First-principles data

amorphous SiO2 surface at a coverage of 4.1 Si-CH3 groups per nm², C atom (in a molecule with no bond to the surface; bonded to H and 2 C; one of 5 alike) of intact adsorbed SiPh(OMe)3, coverage 0.69 per nm² by HSE06 ΔSCF on r2SCAN+rVV10 geometries (remark: its lab check passed, but had no case like this; one small patch, and a learned potential made the glass) => core-level C 1s binding energy (from the vacuum level of the adsorbate-free surface, calibrated to one measured line) 289.16 eV
adsorbate-free Ru(0001), C atom (in CH3; bonded to 3 H, and to 3 Ru of the surface; one of 2 alike) of reacted InMe3 (split into CH3In (on Ru) and 2 × CH3 (on Ru)), coverage 0.99 per nm² by PBEsol ΔSCF on r2SCAN+rVV10 geometries (remark: its lab check passed, but had no case like this; other products may be lower) => core-level C 1s binding energy (from the Fermi level, calibrated to one measured line) 284.28 eV